[r2SCAN] cubic HfSiO4 (hafnium silicate) (F-43m), (110) slab, 11.7 Å film (remark: doubtful: it includes the strain energy of another functional's geometry): specific surface energy = 1.66 J/m²
[PET-OMat-S (machine-learned potential)] orthorhombic YSc2N3 (Immm), (001) slab, 19.5 Å film: specific surface energy = 2.75 J/m²
[LDA] FeRu (P4/mmm), (110) surface, 7.3 Å film (remark: doubtful: it includes the strain energy of another functional's geometry): specific surface energy = 3.50 J/m²
[PBE] anatase TiO2 (I41/amd), (110) surface, 6.7 Å film: specific surface energy = 1.22 J/m²; vs observed: TiO2 (anatase, I41/amd): mean surface energy = 0.7 J/m²
[PBEsol] monoclinic ordered Mg0.2Zn0.8O (C2/m), (100) slab, 17.4 Å film: specific surface energy = 2.03 J/m²
[LDA] corundum-type In2O3 (R-3c), (0001) surface, 4.9 Å film: specific surface energy = 1.52 J/m²
[PBEsol] orthorhombic TaIrSi2 (Pmn21), (100) slab, 8.3 Å film (remark: doubtful: it includes the strain energy of another functional's geometry): specific surface energy = 1.57 J/m²
[PBEsol] rhombohedral ordered GeS0.2Se0.4Te0.4 (R3m), (11-20) slab, 6.0 Å film: specific surface energy = 0.42 J/m²
[LDA] monoclinic ordered Hf0.5Zr0.5O2 (P21/c), (010) slab, 4.8 Å film (remark: doubtful: it includes the strain energy of another functional's geometry): specific surface energy = 1.52 J/m²
[PET-MAD-S 1.6 (machine-learned potential)] orthorhombic Ga (gallium) (Cmce), (010) slab, 15.3 Å film: specific surface energy = 1.03 J/m²; vs observed: Ga (Cmce): mean surface energy = 0.77 J/m² (293 K)
[rSCAN] orthorhombic ordered Cs0.5Rb0.5CuO2 (Amm2), (010) slab, 12.7 Å film (remark: doubtful: it includes the strain energy of another functional's geometry): specific surface energy = 0.23 J/m²
[rSCAN] Al (Fm-3m), (111) surface, 9.2 Å film: specific surface energy = 0.90 J/m²; vs observed: Al (fcc, Fm-3m): mean surface energy = 1.14 J/m²
[PBEsol] ZrTiSi4 (Amm2), (010) surface, 3.6 Å film (remark: doubtful: it includes the strain energy of another functional's geometry): specific surface energy = 2.29 J/m²
[PET-OMAD-S (machine-learned potential)] TiSiC2 (P63mc), (11-20) surface, 6.4 Å film: specific surface energy = 1.92 J/m²
[MACE-MPA-0 (machine-learned potential)] hexagonal gallium phosphide, (11-20) slab, 7.8 Å film: specific surface energy = 0.66 J/m²; vs observed: GaP (zinc-blende, F-43m): surface energy = 1.9 J/m² ((110) face)
[PET-OMat-S (machine-learned potential)] In2GaAs3 (I-4m2), (100) surface, 4.2 Å film: specific surface energy = 0.38 J/m²
[PBEsol] double perovskite Cs2AgInF6, (110) slab, 6.4 Å film: specific surface energy = 0.30 J/m²
[PET-OMat-S (machine-learned potential)] trigonal BaMg2Sb2 (P-3m1), (10-11) slab, 14.9 Å film: specific surface energy = 0.57 J/m²
[PET-OMAD-S (machine-learned potential)] orthorhombic In2GaP2As (Imm2), (010) slab, 6.2 Å film: specific surface energy = 0.71 J/m²
[PET-OMat-S (machine-learned potential)] NbFe6Ge6 (P6/mmm), (10-11) surface, 11.5 Å film: specific surface energy = 1.28 J/m²
[PBEsol] tetragonal TiCoNiSi2 (I-4m2), (100) slab, 3.6 Å film: specific surface energy = 2.33 J/m²
[SevenNet-0 (machine-learned potential)] hexagonal MoC (molybdenum monocarbide) (P63/mmc), (10-10) slab, 7.6 Å film: specific surface energy = 2.28 J/m²
[PBE] orthorhombic SrCl2 (strontium chloride) (Pnnm), (010) slab, 13.3 Å film (remark: doubtful: it includes the strain energy of another functional's geometry): specific surface energy = 0.24 J/m²
[PBEsol] orthorhombic AuCuSn8 (C222), (010) slab, 17.4 Å film: specific surface energy = 0.45 J/m²